Computed values

a free-standing (001) film of 6 cation layers cut from polar orthorhombic (Pca21) ZrO2 (polar axis c, 1×2 cell, with 2 × (OH⁻ added on the positive face and H⁺ added on the negative face), doped with 2 In for Zr and 1 O vacancy per 53 Å² cell, dopants in the outermost cation layer at the polarization's positive face) was studied in LDA on r2SCAN+rVV10 geometries (remark: the same calculation in r2SCAN+rVV10 missed its lab check; includes a lasting rearrangement of the host; includes a rearrangement of a face with the dopants in the middle), where its segregation energy of In from the film's middle, negative if favorable equals -0.191 eV per In.